Formula  System  Theory  Remark  Result
HfO₂ (polar orthorhombic Pca2₁) doped with Ag on 6.25% of the cation sublattice and charge-balanced by vacancies on 4.69% of O sites  fully relaxed, one Hf₃₀Ag₂O₆₁ SQS, uniform shift-across (SA) switching path through Pbcm, O passing through the cation planes  r2SCAN+rVV10  not checked against measurements  ferroelectric switching barrier 180.5 meV per formula unit; E_reversed − E_initial (dopants fixed in place) 18.5 meV per formula unit; switched charge density along c divided by two (Ps) 65.0 μC cm⁻²
orthorhombic Pca2₁ ZrO₂  biaxial strain +1% in the (101) film plane, domain-wall-free polarization switching through the t-phase  r2SCAN+rVV10  not checked against measurements  ferroelectric switching barrier 37.0 meV per formula unit; switched charge density along c divided by two (Ps) 51.0 μC cm⁻²; out-of-plane Ps 36.3 μC cm⁻²
polar orthorhombic (Pca21) Hf0.5Zr0.5O2 with Sr on 3.12% of the cation sites and compensating vacancies on 1.56% of the O sites  (001) film at -3% biaxial strain, one quasi-random Zr16Hf15SrO63 cell, lowest unconstrained path found for polarization reversal in 32 formula units  HSE06 on r2SCAN+rVV10 geometries  not checked against measurements; the path passes a structure below both polar states  ferroelectric switching barrier 27.0 meV per formula unit
HfO₂ (polar orthorhombic, No. 29) doped with Al and Nb on 6.25% and 6.25% of the cation sites respectively  (001) film, -2% biaxial strain, Hf₂₈Al₂Nb₂O₆₄ SQS cell, homogeneous polarization switching with polar and spacer layers interchanged  PBEsol  not checked against measurements  ferroelectric switching barrier 79.6 meV per formula unit; E_reversed − E_initial (dopants fixed in place) 9.2 meV per formula unit; switched charge density along c divided by two (Ps) 57.6 μC cm⁻²
wz-GaN with a cation-site Dy concentration of 4.17%  zero external stress, single Ga₄₆Dy₂N₄₈ SQS cell, concerted ferroelectric switching via layered hexagonal geometry  PBEsol  not checked against measurements  ferroelectric switching barrier 433.0 meV per formula unit; E_reversed − E_initial (dopants fixed in place) 0.0 meV per formula unit; switched charge density along c divided by two (Ps) 131.0 μC cm⁻²
wurtzite AlN with Zr on 6.25% of the cation sites and compensating vacancies on 2.08% of the cation sites  (0001) film at 0% biaxial strain, one quasi-random Al44Zr3N48 cell, lowest unconstrained path found for polarization reversal in 48 formula units  r²SCAN  not checked against measurements  ferroelectric switching barrier 78.4 meV per formula unit
hexagonal wurtzite AlN having Mg on 18.8% of its cation sites and compensating vacancies on 6.25% of its N sites  zero external stress, single Al₃₉Mg₉N₄₅ SQS cell, concerted ferroelectric switching via layered hexagonal geometry  r2SCAN+rVV10  not checked against measurements  ferroelectric switching barrier 97.7 meV per formula unit; E_reversed − E_initial (dopants fixed in place) 10.6 meV per formula unit
ZrO₂ (polar orthorhombic Pca2₁) doped with Ga on 6.25% of the cation sublattice and charge-balanced by vacancies on 1.56% of O sites  (111) film, in-plane biaxial strain +1%, a single quasi-random Zr₃₀Ga₂O₆₃ configuration, best (lowest) unconstrained path found for reversing P in 32 f.u.  r2SCAN+rVV10  not checked against measurements  ferroelectric switching barrier 24.6 meV per formula unit
polar orthorhombic (Pca21) ZrO2 with Sc on 6.25% of the cation sites and Mo on 3.12% of the cation sites  stress-free, one quasi-random Zr29Sc2MoO64 cell, uniform polarization reversal with oxygen crossing the cation planes, through Pbcm  r2SCAN+rVV10  not checked against measurements  ferroelectric switching barrier 127.3 meV per formula unit; E_reversed − E_initial (dopants fixed in place) 2.0 meV per formula unit; switched charge density along c divided by two (Ps) 67.5 μC cm⁻²
HfO₂ (polar orthorhombic Pca2₁) doped with Sc on 6.25% of the cation sublattice and charge-balanced by vacancies on 1.56% of O sites  (111) film, -1% biaxial strain, Hf₃₀Sc₂O₆₃ SQS cell, homogeneous polarization switching via Pbcm with O crossing the cation planes  PBEsol  not checked against measurements  ferroelectric switching barrier 160.6 meV per formula unit; E_reversed − E_initial (dopants fixed in place) 4.7 meV per formula unit; switched charge density along c divided by two (Ps) 66.5 μC cm⁻²
ZrO₂ (polar orthorhombic, No. 29) doped with Sc and V on 6.25% and 6.25% of the cation sites respectively  σ = 0, Zr₂₈Sc₂V₂O₆₄ SQS (one configuration), homogeneous P reversal through P4_2/nmc  r²SCAN  not checked against measurements  ferroelectric switching barrier 10.8 meV per formula unit; E_reversed − E_initial (dopants fixed in place) 0.9 meV per formula unit; switched charge density along c divided by two (Ps) 38.4 μC cm⁻²
Y,H-codoped polar orthorhombic HfO₂ (Pca2₁) with Y on 3.12% of cation sites and H on 1.56% of anion sites  fully relaxed, one Hf₃₁YO₆₃H SQS, uniform shift-across (SA) switching path through Pbcm, O passing through the cation planes  HSE06 on r2SCAN+rVV10 geometries  not checked against measurements  ferroelectric switching barrier 194.7 meV per formula unit